DFT results

PBE0-D3(BJ)//ωB97X-D3(BJ) run on gaseous WH3, name: tungsten trihydride (remark: not checked against measurements) finished: vertical ionization energy = 8.68 eV, vertical electron affinity = 0.50 eV, adiabatic electron affinity = 0.89 eV, anion vertical detachment energy = 1.52 eV